[harmonic transition-state theory on optB88-vdW//rev-vdW-DF2] the reaction WCl6* → WCl5* + Cl* on Si-terminated tetragonal WSi2(112) precovered with 4.8 CH3 per nm², 1.24 nm² cell (remark: the same calculation in rev-vdW-DF2 missed its lab check on clean surfaces' barriers; the barrier may be too high, as the path starts above the reactants' lowest state; the layer rearranges into a higher form than its reference, and a lower one may exist; any barrier to entering the layer is left out): log10 of the reaction probability per collision from the gas (300 °C, if the layer doesn't block it) = -0.1
[harmonic transition-state theory on RPBE//rev-vdW-DF2] Ru(CH2CHCHCH2)(CO)3* dissociation into Ru(CO)3* and CH2CHCHCH2* on O-precovered Ru(0001) (10.1 O/nm²), periodic surface cell of 1.59 square nanometres (remark: the barrier may be too high, as the path starts above the reactants' lowest state; only an estimate, as no saddle converged; may be too fast, as any rise to the separated fragments isn't counted): log10 of the reaction probability per collision from the gas (300 °C, if the layer doesn't block it) = -19.7
[harmonic transition-state theory on RPBE//rev-vdW-DF2] reaction Co(tmeda)Cl2* → Co(CH3N(CH2)CH2CH2N(CH3)CH3)Cl2* + H* on Si-terminated CoSi2(111) precovered with 6.1 Co per nm², 1.49 nm² cell, tmeda: tetramethylethylenediamine (remark: the barrier may be too high, as the path starts above the reactants' lowest state; may be too fast, as any rise to the separated fragments isn't counted): log10 of the reaction probability per collision from the gas (300 °C) = -16.2
[harmonic transition-state theory on rev-vdW-DF2] SiH3Cl* dissociation into SiH2Cl* and H* on the Si-terminated (112) surface of tetragonal MoSi2 with 6.5 preadsorbed Br atoms per nm², periodic surface cell of 1.24 square nanometres (remark: this method missed its lab check on clean surfaces' barriers; the layer has a lower arrangement that the search missed; the barrier may be too high, as the path starts above the reactants' lowest state; the surface itself rearranges; the layer rearranges into a higher form than its reference, and a lower one may exist): log10 of the reaction probability per collision from the gas (300 °C, if the layer doesn't block it) = -9.6
[harmonic transition-state theory on r2SCAN+rVV10//rev-vdW-DF2] reaction (CH3)2NNH2* → CH3N(CH2)NH2* + H* on Rh(111) precovered with 1.3 hfac per nm², 1.57 nm² cell, hfac: hexafluoroacetylacetonate (remark: the same calculation in rev-vdW-DF2 missed its lab check on clean surfaces' barriers; any barrier to entering the layer is left out; the slab's lower magnetic state isn't used; may be too fast, as any rise to the separated fragments isn't counted): log10 of the reaction probability per collision from the gas (300 °C, if the layer doesn't block it) = 0.0
[harmonic transition-state theory on r2SCAN+rVV10//rev-vdW-DF2] the reaction MoO2Br2* → MoOBr2* + O* on Mo(321) precovered with 5.4 Si per nm², 1.11 nm² cell (remark: the same calculation in rev-vdW-DF2 missed its lab check on clean surfaces' barriers; may be too fast, as any rise to the separated fragments isn't counted): log10 of the reaction probability per collision from the gas (300 °C) = 0.0
[harmonic transition-state theory on optB88-vdW//rev-vdW-DF2] the reaction AlH2(Cp)* → AlH(Cp)* + H* on Al-terminated NiAl(100) (remark: the same calculation in rev-vdW-DF2 missed its lab check on barriers): log10 of the reaction probability per collision from the gas (300 °C) = 0.0
[harmonic transition-state theory on optB88-vdW//rev-vdW-DF2] reaction CH3CH(CH3)OH* → CH3CH(CH2)OH* + H* on Ir(111) precovered with 1.9 hfac per nm², 1.61 nm² cell, hfac: hexafluoroacetylacetonate (remark: the same calculation in rev-vdW-DF2 missed its lab check on clean surfaces' barriers; any barrier to entering the layer is left out; may be too fast, as any rise to the separated fragments isn't counted): log10 of the reaction probability per collision from the gas (300 °C, if the layer doesn't block it) = -1.3
[harmonic transition-state theory on RPBE//rev-vdW-DF2] reaction SiH3Cl* → SiH2Cl* + H* on Si-terminated MnP-type RhSi(011) (axes b < a < c) precovered with 4.4 PF3 per nm², periodic surface cell of 1.58 square nanometres (remark: any barrier to entering the layer is left out): log10 of the reaction probability per collision from the gas (300 °C, if the layer doesn't block it) = -13.5
[harmonic transition-state theory on optB88-vdW//rev-vdW-DF2] elementary step NbI5* → NbI4* + I* on NbSi2(10-12) (Si termination) with CH3 pre-adsorbed at 6.5 per nm², periodic surface cell of 1.53 square nanometres (remark: the same calculation in rev-vdW-DF2 missed its lab check on clean surfaces' barriers; the barrier may be far too high, as the path may not begin at the reactant's lowest pose; the surface itself rearranges; the layer rearranges into a higher form than its reference, and a lower one may exist; may include a further rebuilding of the surface; may be too fast, as any rise to the separated fragments isn't counted): log10 of the reaction probability per collision from the gas (300 °C, if the layer doesn't block it) = -14.9
[harmonic transition-state theory on rev-vdW-DF2] Si3H8* → SiH3SiH2* + SiH3* step on Si-terminated Mo3Si(110) already holding 3.0 CO* per nm², periodic surface cell of 1.35 square nanometres (remark: this method missed its lab check on clean surfaces' barriers): log10 of the reaction probability per collision from the gas (300 °C, if the layer doesn't block it) = 0.0
[harmonic transition-state theory on optB88-vdW//rev-vdW-DF2] the reaction Co(CH2CHCH2)(CO)3* → Co(CH2CHCH2)(CO)2* + CO* on Co/Si-terminated CoSi(100) precovered with 2.6 N(CH3)2 per nm², 1.56 nm² cell (remark: the same calculation in rev-vdW-DF2 missed its lab check on clean surfaces' barriers; may be too fast, as any rise to the separated fragments isn't counted): log10 of the reaction probability per collision from the gas (300 °C, if the layer doesn't block it) = 0.0
[harmonic transition-state theory on RPBE//rev-vdW-DF2] reaction Ru(chd)(CO)3* → Ru(chd)(CO)2* + CO* on Al-terminated RuAl(100) precovered with 6.2 CH3 per nm², 1.61 nm² cell, chd: 1,3-cyclohexadiene (remark: may be too fast, as any rise to the separated fragments isn't counted): log10 of the reaction probability per collision from the gas (300 °C, if the layer doesn't block it) = -46.8
[harmonic transition-state theory on RPBE//rev-vdW-DF2] reaction Ni(CH2CHCH2)(Cp)* → Ni(cyclo[CCHCHCHCH])(CH2CHCH2)* + H* on Ni/Si-terminated NiSi(111) precovered with 3.5 CH3 per nm², periodic surface cell of 1.16 square nanometres (remark: the barrier may be far too high, as the path may not begin at the reactant's lowest pose; the layer rearranges into a higher form than its reference, and a lower one may exist; may be too fast, as any rise to the separated fragments isn't counted): log10 of the reaction probability per collision from the gas (300 °C, if the layer doesn't block it) = -23.0
[harmonic transition-state theory on r2SCAN+rVV10//rev-vdW-DF2] the reaction Co(CO)3(NO)* → Co(CO)2(NO)* + CO* on Al/Co-terminated CoAl(110) precovered with 14.3 Al per nm², 0.91 nm² cell (remark: the same calculation in rev-vdW-DF2 missed its lab check on clean surfaces' barriers; the surface itself rearranges; only an estimate, as no saddle converged; the slab's lower magnetic state isn't used; may be too fast, as any rise to the separated fragments isn't counted): log10 of the reaction probability per collision from the gas (300 °C) = 0.0
[harmonic transition-state theory on rev-vdW-DF2] reaction Cu(P(CH3)3)(Cp)* → Cu(P(CH3)3)* + (Cp)* on Al-terminated θ-CuAl2(001) precovered with 6.0 C2H5 per nm², periodic surface cell of 1.83 square nanometres (remark: this method missed its lab check on clean surfaces' barriers; the saddle has no imaginary mode on a rigid slab; the surface itself rearranges; the layer rearranges into a higher form than its reference, and a lower one may exist; the search may have missed a lower arrangement of the layer; getting through the layer probably has a higher barrier; may be too fast, as any rise to the separated fragments isn't counted): log10 of the reaction probability per collision from the gas (300 °C, if the layer doesn't block it) = -21.7
[harmonic transition-state theory on optB88-vdW//rev-vdW-DF2] dissociation of adsorbed RhCl3 into adsorbed RhCl2 and Cl on Al/Rh-terminated RhAl(110) at a preadsorbed Rh coverage of 15.8 nm⁻², periodic surface cell of 1.01 square nanometres (remark: the same calculation in rev-vdW-DF2 missed its lab check on clean surfaces' barriers; the surface itself rearranges; may be too fast, as any rise to the separated fragments isn't counted): log10 of the reaction probability per collision from the gas (300 °C) = 0.0
[harmonic transition-state theory on optB88-vdW//rev-vdW-DF2] the reaction AlI3* → AlI2* + I* on Al-terminated γ-TiAl(110) precovered with 8.8 CH3 per nm², 1.37 nm² cell (remark: the same calculation in rev-vdW-DF2 missed its lab check on clean surfaces' barriers; the layer has a lower arrangement that the search missed; the barrier may be too high, as the path starts above the reactants' lowest state; the saddle has no imaginary mode on a rigid slab; the surface itself rearranges; the search may have missed a lower arrangement of the layer; may include a further rebuilding of the surface; the layer is metastable; may be too fast, as any rise to the separated fragments isn't counted): log10 of the reaction probability per collision from the gas (300 °C, if the layer doesn't block it) = -5.8
[harmonic transition-state theory on rev-vdW-DF2] the reaction TiCpCl3* → TiCl3* + (Cp)* on Si-terminated C54-TiSi2(111) precovered with 17.6 Ti per nm², 1.36 nm² cell (remark: this method missed its lab check on clean surfaces' barriers; DFT didn't follow the whole path; may be too fast, as any rise to the separated fragments isn't counted): log10 of the reaction probability per collision from the gas (300 °C) = 0.0